DFT results

[DFT (PBEsol)] 3-atom Fe cluster on the Rh(111) surface, lowest flat-lying form: smallest Fe-Fe separation within the cluster = 2.42 Å, shortest interatomic distance to Rh in the surface = 2.42 Å, cluster net charge from Bader analysis = 0.99 e, net Hirshfeld spin moment of the cluster = 9.3 μ_B, metal–support adhesion energy of the whole cluster, with the free cluster held in its adsorbed shape (positive if bound) = 9.23 eV
[r2SCAN+rVV10] Fe_5 on clean W-terminated WC(0001), lowest heaped or upright form: smallest Fe-Fe separation within the cluster = 2.25 Å, shortest interatomic distance to W in the surface = 2.42 Å, cluster net charge from Bader analysis = -0.24 e, net Hirshfeld spin moment of the cluster = 15.0 μ_B, metal–support adhesion energy of the whole cluster, with the free cluster held in its adsorbed shape (positive if bound) = 12.06 eV
[r2SCAN+rVV10] a 4-atom Fe cluster on Ta(110), lowest flat-lying form: smallest Fe-Fe separation within the cluster = 2.56 Å, shortest interatomic distance to Ta in the surface = 2.43 Å, cluster net charge from Bader analysis = -1.11 e, net Hirshfeld spin moment of the cluster = 11.2 μ_B, metal–support adhesion energy of the whole cluster, with the free cluster held in its adsorbed shape (positive if bound) = 12.09 eV